First-principles data

With GGA-PBEsol, we obtain for a (010)-oriented surface of orthorhombic Rh5 W1 [#38] (8.2 Å thin film) an E$_{vac}$ − E$_{F}$ of 4.61 eV. With r2SCAN meta-GGA, we obtain for a (10$\bar{1}$0)-cut slab of Al3 Ga2 Ir1 Sc3 (~12 Å thick, indexed on the ordered crystal's axes, outermost Ga replaced by In) an E$_{vac}$ − E$_{F}$ of 3.82 eV. With N12, we obtain for a (010)-oriented surface of orthorhombic Co1 Pt5 [#65] (5.8 Å thin film) an E$_{vac}$ − E$_{F}$ of 5.19 eV. With mBEEF, we obtain for the (001) surface of SrCa2Ir [Cmcm] (4.6 Å film) an E$_{vac}$ − E$_{F}$ of 2.76 eV. Calculations on a 2D slab of trigonal Ni1 Se1 [#164] (2-layer-thick film) with rVV10 yield an E$_{vac}$ − E$_{F}$ of 4.83 eV. With HSE06 hybrid DFT, we obtain for a (110)-oriented surface of tetragonal Mg2 Sr1 Y1 [#123] (5.6 Å thin film) an E$_{vac}$ − E$_{F}$ of 3.15 eV. Calculations on a (10$\bar{1}$1)-oriented surface of rhombohedral Ag1 Ru2 Y4 [#166] (8.2 Å thin film) with GGA-PBEsol yield an E$_{vac}$ − E$_{F}$ of 2.63 eV. With GGA-PBEsol, we obtain for a (11$\bar{2}$0)-oriented surface of rhombohedral As1 Ba2 Ge1 Pd6 [#166] (13.3 Å thin film) an E$_{vac}$ − E$_{F}$ of 3.94 eV. Calculations on the (11-20) surface of PdPtGe [P3m1] (8.1 Å film) with v2-sregTM yield an E$_{vac}$ − E$_{F}$ of 4.83 eV. With r²SCAN+SOC, we obtain for a (101)-oriented surface of tetragonal Nb8 Ru1 [#139] (6.1 Å thin film) an E$_{vac}$ − E$_{F}$ of 3.62 eV. Calculations on a (100)-oriented surface of tetragonal B1 C1 Cu1 Y1 [#129] (7.1 Å thin film) with HSE06 hybrid DFT yield an E$_{vac}$ − E$_{F}$ of 3.24 eV. With optPBE-vdW, we obtain for a (101)-oriented surface of tetragonal Ba3 Cu2 O6 [#139] (7.7 Å thin film) an E$_{vac}$ − E$_{F}$ of 4.73 eV. Calculations on a (100)-oriented surface of orthorhombic Ca2 Pt2 Sn1 [#71] (4.4 Å thin film) with r2SCAN meta-GGA yield an E$_{vac}$ − E$_{F}$ of 3.27 eV. With MS-PBEl, we obtain for a 2D slab of rhombohedral As2 Ca1 Ge2 [#166] (3-layer-thick film) (remark: doubtful) an E$_{vac}$ − E$_{F}$ of 3.78 eV. With r²SCAN+D3(BJ), we obtain for a sheet of Cr2Te2BrI [Pmm2] (1 layer) (remark: doubtful) an E$_{vac}$ − E$_{F}$ of 5.79 eV. Calculations on a (010)-cut slab of Ag2 Fe1 La5 (~12 Å thick, indexed on the ordered crystal's axes, outermost La replaced by Y) with GGA-PBEsol yield an E$_{vac}$ − E$_{F}$ of 3.14 eV. With DFT-LDA, we obtain for a (010)-oriented surface of monoclinic Ca3 Ga2 Ge4 [#12] (8.2 Å thin film) (remark: doubtful: the cells may differ in a second way, such as a distortion that only some of them made, so their differences needn't come from the stated change) an E$_{vac}$ − E$_{F}$ of 3.61 eV. Calculations on a (110)-oriented surface of tetragonal Al3 Co1 Ni1 Rh1 [#99] (4.1 Å thin film) with BEEF-vdW yield an E$_{vac}$ − E$_{F}$ of 4.94 eV. With DFT-LDA, we obtain for a (11$\bar{2}$0)-oriented surface of hexagonal Mo2 Ru3 W1 [#187] (6.9 Å thin film) an E$_{vac}$ − E$_{F}$ of 4.47 eV. With vdW-DF2, we obtain for a (110)-oriented surface of monoclinic Ca2 Ir2 La3 [#12] (7.5 Å thin film) an E$_{vac}$ − E$_{F}$ of 2.26 eV. Calculations on a (001) film of La2Ni3Si2 (about 12 Å thick (on the ordered crystal's own axes)) with r2SCAN meta-GGA yield an E$_{vac}$ − E$_{F}$ of 3.69 eV. With HISS, we obtain for a (10-10) film of Y3Sb2Te (about 11 Å thick ({211} on the underlying cubic axes), with Lu for the outermost Y) an E$_{vac}$ − E$_{F}$ of 4.31 eV. With r2SCAN meta-GGA, we obtain for a (11$\bar{2}$0)-oriented surface of rhombohedral Ag1 Cu6 [#148] (3.4 Å thin film) an E$_{vac}$ − E$_{F}$ of 4.61 eV. With HSE06 hybrid DFT, we obtain for a (001)-oriented surface of orthorhombic C3 Mo1 Ti2 [#62] (13.7 Å thin film) an E$_{vac}$ − E$_{F}$ of 4.17 eV. With HISS, we obtain for a (100)-oriented surface of tetragonal Cu1 Ga3 Ir4 [#139] (10.6 Å thin film) an E$_{vac}$ − E$_{F}$ of 5.07 eV. Calculations on a (10$\bar{1}$0)-oriented surface of hexagonal Bi1 Cu3 Sn2 [#194] (3.6 Å thin film) with r²SCAN+SOC (remark: doubtful: the k-mesh, or the interpolation on it, may be too coarse) yield an E$_{vac}$ − E$_{F}$ of 4.39 eV. Calculations on a (010)-oriented surface of monoclinic Ba2 Bi1 Cu2 S5 [#12] (8.1 Å thin film) with optB88-vdW yield an E$_{vac}$ − E$_{F}$ of 4.69 eV. With GGA-PBEsol, we obtain for a (100)-oriented surface of monoclinic Pt7 Rh3 [#12] (13.7 Å thin film) an E$_{vac}$ − E$_{F}$ of 4.98 eV. Calculations on a (0001)-oriented surface of hexagonal Cu3 Si1 [#194] (10.2 Å thin film) with HSE06 hybrid DFT yield an E$_{vac}$ − E$_{F}$ of 4.94 eV. Calculations on a (110)-oriented surface of tetragonal Fe1 Mn1 Ta2 [#123] (8.6 Å thin film) with GGA-PBEsol yield an E$_{vac}$ − E$_{F}$ of 4.68 eV. With HSE06 hybrid DFT, we obtain for a (110)-cut slab of Fe2 Ge1 (ca. 11 Å thick, outermost iron exchanged for cobalt) an E$_{vac}$ − E$_{F}$ of 4.46 eV. Calculations on a (010)-oriented surface of monoclinic In2 Zn4 Zr3 [#12] (6.6 Å thin film) with HSE06 hybrid DFT yield an E$_{vac}$ − E$_{F}$ of 4.45 eV.